Computed values

the aqueous oxidation of the Si-Ge bond of SiH(GeH3)(OH)-GeH3 (a cluster model of SiGe) by peracetic acid with HF, 3 further explicit waters, etchant at 1 mol/L, its parts already together, an alternative to the lowest path found, multistep oxidation | r²SCAN-D4/SMD//B3LYP-D4 (remark: this method missed its lab check; ωB97M-V's barriers for Ge and SiGe are far above those from measured etch rates) | ΔG‡ at 25 °C (maximum rise in G from the reactants or any prior minimum): 55.7 kJ/mol
solution-phase oxidation of the Ge-Ge linkage of GeH(GeH3)(OH)-GeH3 (a molecular cluster representing germanium) by H2O2 together with F⁻ in water, cluster + 3 explicit waters, 1 mol dm⁻³ etchant as a preassociated complex, competing non-lowest path, multistep oxidation | LC-ωPBE-D3(BJ)/SMD//B3LYP-D4 (remark: this method missed its lab check; ωB97M-V's barriers for Ge and SiGe are far above those from measured etch rates) | ΔG‡ at 25 °C (maximum rise in G from the reactants or any prior minimum): 178.8 kJ/mol
H3PO4-promoted Si–O bond cleavage by water in the tin silicate cluster Si(OH)3-OSn(OH)3 in aqueous solution, plus 3 explicit H2O, etchant conc. 1 M, proceeding associatively | LC-ωPBE-D3(BJ)/SMD//B3LYP-D4 (remark: this method missed its lab check; the metal has fewer neighbors than in many solids, so may react far more easily than its film; the metal may hold too few waters; forms with a further bridge, which can be much lower, were left out) | ΔG‡ at 25 °C (maximum rise in G from the reactants or any prior minimum): 75.3 kJ/mol | base-10 logarithm of the per-bond Eyring rate in s⁻¹ at 25 °C and an etchant concentration of 1 mol L⁻¹: -0.4
cleavage of the Zr–O bond by aqueous F⁻ in the Zr(OH)3-OZr(OH)3 cluster model of ZrO2, microsolvated by 2 extra waters, 1 mol/L etchant, metal binds the entering ligand first | r²SCAN-D4/SMD//B3LYP-D4 (remark: this method missed its lab check; the metal has fewer neighbors than in many solids, so may react far more easily than its film; the metal may hold too few waters; ωB97M-V's barriers on metals are below measured ones; forms with a further bridge, which can be much lower, were left out) | ΔG‡ at 25 °C (maximum rise in G from the reactants or any prior minimum): 49.1 kJ/mol | base-10 logarithm of the per-bond Eyring rate in s⁻¹ at 25 °C and an etchant concentration of 1 mol L⁻¹: 4.2
H3PO4 attack on a TaO(OH)2-OTaO(OH)2 cluster representing Ta2O5 with Ta–O bond rupture in aqueous medium, 6 additional explicit waters, etchant concentration 1 mol L⁻¹, via initial coordination of the entering ligand to the metal, not the lowest route located | PBE0-D3(BJ)/SMD//B3LYP-D4 (remark: this method missed its lab check; the metal has fewer neighbors than in many solids, so may react far more easily than its film; the metal may hold too few waters; ωB97M-V's barriers on metals are below measured ones; forms with a further bridge, which can be much lower, were left out) | ΔG‡ at 25 °C (maximum rise in G from the reactants or any prior minimum): 67.9 kJ/mol
reaction of GeH(OH)2–SiH3 (model compound for SiGe) with HF and the H3O⁺ ion that cleaves the Ge–Si linkage in water, 3 more waters included explicitly, 1 mol dm⁻³ etchant with its components already associated, proceeds associatively | r²SCAN-D4/SMD//B3LYP-D4 (remark: this method missed its lab check; ωB97M-V's barriers for Ge and SiGe are far above those from measured etch rates) | activation free energy at 25 °C (largest rise from the reactants or any earlier minimum, on or off the pathway): 161.1 kJ/mol | log10 k (Eyring, per bond, k in s⁻¹, 25 °C, 1 M preassociated etchant): -15.4
NH3-assisted oxidation by H2O2 in water of the Si-Ge bond in a Si(GeH3)3-GeH3 cluster representing SiGe, 3 extra explicit H2O, preassociated etchant at 1 mol/L, multistep oxidation | ωB97M-V/SMD//B3LYP-D4 (remark: this method missed its lab check; ωB97M-V's barriers for Ge and SiGe are far above those from measured etch rates) | ΔG‡ at 25 °C (maximum rise in G from the reactants or any prior minimum): 99.3 kJ/mol | log10 k (Eyring, per bond, k in s⁻¹, 25 °C, 1 M preassociated etchant): -4.6
aqueous cleavage of the Si-P bond of SiH2(OH)-PH2 (a cluster model of phosphorus-doped silicon) by acid hydrolysis with H3O⁺, explicit solvation by 3 extra waters, 1 molar etchant, direct channel, not via an adduct | DLPNO-CCSD(T)/CBS//B3LYP-D4 plus ωB97M-V/SMD solvation (remark: this method missed its lab check; probably too high, as the hydronium must stay beside the bond) | ΔG‡ at 25 °C (maximum rise in G from the reactants or any prior minimum): 79.4 kJ/mol | base-10 logarithm of the per-bond Eyring rate in s⁻¹ at 25 °C and an etchant concentration of 1 mol L⁻¹: -1.1
aqueous H3O⁺-assisted acid hydrolysis of the Si-H bond in the Si model cluster Si(SiH3)2F-H, plus 3 explicit H2O, etchant conc. 1 M, proceeding associatively | LC-ωPBE-D3(BJ)/SMD//B3LYP-D4 (remark: this method missed its lab check; probably too high, as the hydronium must stay beside the bond) | ΔG‡ at 25 °C (maximum rise in G from the reactants or any prior minimum): 109.7 kJ/mol | base-10 logarithm of the per-bond Eyring rate in s⁻¹ at 25 °C and an etchant concentration of 1 mol L⁻¹: -6.4
cleavage of the Si–Ge bond by aqueous F⁻ in the SiH2F-GeH3 cluster model of SiGe, plus 3 explicit H2O, etchant conc. 1 M, proceeding associatively | ωB97M-V/SMD//B3LYP-D4 (remark: this method missed its lab check; ωB97M-V's barriers for Ge and SiGe are far above those from measured etch rates) | ΔG‡ at 25 °C (maximum rise in G from the reactants or any prior minimum): 34.2 kJ/mol | base-10 logarithm of the per-bond Eyring rate in s⁻¹ at 25 °C and an etchant concentration of 1 mol L⁻¹: 6.8 | log_10 of the per-bond second-order Eyring rate constant (M⁻¹ s⁻¹) at 25 °C in the dilute limit: 7.1
neutral In–P bond hydrolysis in In(OH)2(H2O)–PH2 (InP cluster model) in water, pure-water hydrolysis, 3 explicit water molecules added | r²SCAN-D4/SMD//B3LYP-D4 (remark: this method missed its lab check; the metal has fewer neighbors than in many solids, so may react far more easily than its film; the metal may hold too few waters; ωB97M-V's barriers on metals are below measured ones) | ΔG‡ at 25 °C (maximum rise in G from the reactants or any prior minimum): 80.9 kJ/mol | per-bond log10 TST rate (rate in s⁻¹) in water alone at T = 25 °C: -1.4
cleavage of the Si–Si bond in the Si cluster model SiH(SiH3)F-SiH3 by aqueous OH⁻, plus 3 explicit H2O, etchant conc. 1 M, proceeding associatively | PBE0-D3(BJ)/SMD//B3LYP-D4 (remark: this method missed its lab check) | ΔG‡ at 25 °C (maximum rise in G from the reactants or any prior minimum): 32.2 kJ/mol | base-10 logarithm of the per-bond Eyring rate in s⁻¹ at 25 °C and an etchant concentration of 1 mol L⁻¹: 7.2
the aqueous oxidation of the Si-Si bond of SiF3-SiH2CH3 (a cluster model of carbon-doped silicon) by HO2⁻, 3 further explicit waters, etchant at 1 mol/L, multistep oxidation | LC-ωPBE-D3(BJ)/SMD//B3LYP-D4 (remark: this method missed its lab check; another path, with a much lower barrier, may be taken instead) | ΔG‡ at 25 °C (maximum rise in G from the reactants or any prior minimum): 51.3 kJ/mol | base-10 logarithm of the per-bond Eyring rate in s⁻¹ at 25 °C and an etchant concentration of 1 mol L⁻¹: 3.8
cleavage of the In-O bond of an In(OH)2(H2O)-OGa(OH)2(H2O) model cluster (oxide of In, Ga, Zn or Sn, e.g. IGZO, ITO) by HCl in water, 3 extra explicit H2O, [preassociated etchant] = 1 M, via initial coordination of the entering group to the metal | ωB97M-V/C-PCM//B3LYP-D4 (remark: this method missed its lab check; the metal has fewer neighbors than in many solids, so may react far more easily than its film; the metal may hold too few waters; ωB97M-V's barriers on metals are below measured ones; forms with a further bridge, which can be much lower, were left out) | ΔG‡ at 25 °C (maximum rise in G from the reactants or any prior minimum): 42.2 kJ/mol | log10 k (Eyring, per bond, k in s⁻¹, 25 °C, 1 M preassociated etchant): 5.4
HCl-assisted oxidation by H2O2 in water of the Si-Ge bond in a Si(GeH3)2(OH)-GeH3 cluster representing SiGe, 3 extra explicit H2O, preassociated etchant at 1 mol/L, multistep oxidation | r²SCAN-D4/SMD//B3LYP-D4 (remark: this method missed its lab check; a structure keeps a stray imaginary mode; ωB97M-V's barriers for Ge and SiGe are far above those from measured etch rates) | ΔG‡ at 25 °C (maximum rise in G from the reactants or any prior minimum): 77.8 kJ/mol | log10 k (Eyring, per bond, k in s⁻¹, 25 °C, 1 M preassociated etchant): -0.8